Simulation summary

Calculations on a film of Pd(111) [Fm-3m] on Ge4As2Te7(0001) [R-3m] with r²SCAN+rVV10 (remark: this method failed a lab check: work of separation) yield an ideal work of separation (W_sep) of 1.98 J/m2. With r²SCAN+rVV10, we obtain for a film of La2SiO5(010) [P2_1/c] on MgSe2(100) [Pa-3] an ideal work of separation (W_sep) of 0.70 J/m2, a shortest interatomic distance across the interface of 1.95 Å and an interface dipole Δ of -0.98 eV. With r²SCAN+rVV10 with HSE06 band edges, we obtain for Cu(111) on In2O3(110) (bixbyite structure) a Schottky barrier Φn of 0.01 eV. With r²SCAN+rVV10, we obtain for Rh(111) on Al-ended Ti2AlC(0001) (211 MAX structure) a metal–substrate distance of 1.91 Å. Calculations on N_Si at the NiSi(100)/Si(111) interface (impurity sheet density 1.3×10¹⁴ cm⁻²) with DFT (r2SCAN) (remark: another sort of site lies lower; the contact is strongly strained; an idealized interface; this method failed its lab check) yield an energy with respect to the main interfacial site when replacing Si in the silicon interior of 1.95 eV, an energy difference, interstitial in the Si interior minus principal interface site of 1.68 eV, an energy change on moving the solute from the main interface site to a substitutional site in the 6th Si atomic layer of 1.86 eV, an energy at the substitutional site in the third Si atomic layer relative to the main interface site of 1.16 eV, an energy of an interstitial at the interface relative to the main interface site of -0.17 eV and an energy difference ΔE (substitutional site in the 2nd Si atomic plane minus main interfacial site) of 0.00 eV. Calculations on Mo0.5W0.5Te2 on ZrS2 with HSE06 with r²SCAN's spin-orbit shift (remark: unreliable, as it has next to no gap) yield a calculated bandgap of ZrS2 of 1.981 eV and a calculated bandgap of Mo0.5W0.5Te2 of 1.286 eV. With r²SCAN+rVV10, we obtain for double-layer ZrBr a work of adhesion (Wad) of 0.279 J/m2, a ks of 10.6 GPa/nm and a gap between the layers' outermost nuclei of 3.279 Å. With r²SCAN+rVV10, we obtain for bilayer VRhTe4 a normal traction–separation stiffness of 77.0 GPa/nm, a ks of 22.7 GPa/nm and a gap between the layers' outermost nuclei of 2.683 Å. With DFT (r2SCAN), we obtain for Sn replacing Si at the interface between C49-TiSi2(021) and Si(110) (impurity sheet density 0.6×10¹⁴ cm⁻²) (remark: an idealized interface; this method failed its lab check) an electron barrier change due to interface doping, ΦBn(doped) − ΦBn(clean) of -0.01 eV. With DFT (r2SCAN), we obtain for a HfSi2/Si(100) stack, with Ga segregation an energy per unit interface area of 1.05 J/m2. Calculations on a film of Co2Si(101) [Pnma] on HfSe3(001) [P2_1/m] with r²SCAN+rVV10 (remark: this method failed a lab check: work of separation) yield an ideal work of separation (W_sep) of 1.63 J/m2. With r²SCAN with HSE06 band edges, we obtain for a Zr/β-Ga2O3(001) stack (remark: this method failed its lab check) a Schottky barrier Φn of -0.15 eV and a Schottky barrier Φp of 4.33 eV.